| crystal | space group | system | method | result |
|---|---|---|---|---|
| Sn4Ru6GdLa | P6/mmm | - | DFT (PBEsol) | ρ_calc 9.844 g/cm³; mean NN distance 2.748 Å; cell parameter a 5.695 Å; c 8.272 Å; average of the 18 shortest interatomic distances from the Gd site 3.440 Å |
| BAlP2 | P-4m2 | - | DFT (PBE) | ρ_calc 2.586 g/cm³; mean NN distance 2.126 Å; cell parameter a 3.497 Å; c 5.238 Å; average of the 4 shortest interatomic distances from the B site 2.060 Å |
| WNbSe4 | P-3m1 | - | r2SCAN+D3(BJ) | ρ_calc 7.706 g/cm³; mean NN distance 2.562 Å; cell parameter a 3.376 Å; c 25.88 Å; average of the 6 shortest interatomic distances from the Nb site 2.579 Å |
| Pb4Te3Se | Pm-3m | -1% uniaxial strain along [110] | DFT (PBEsol) | ρ_calc 8.393 g/cm³; mean NN distance 3.170 Å; shortest center-to-vertex distance in the Se coordination polyhedron 3.170 Å; d_max from Se to its first coordination shell 3.176 Å; avg. transverse strain ε_T 0.346 % |